Calculated properties

Crystal; Case; Method; Remark; Eth (thermochemical, 0 K) [eV]
gas-phase electron-impact dissociative ionization GaBrI + e⁻ → I⁺ + GaBr + 2e⁻; -; PBE0-D3(BJ)//ωB97X-D3(BJ); not checked against measurements; 11.45
gas-phase dissociative electron attachment e⁻ + Ir(C5Me5)(cod) → Ir(cod)⁻ + C5Me5; cod: 1,5-cyclooctadiene; PBE0-D3(BJ)//ωB97X-D3(BJ); not checked against measurements; 4.56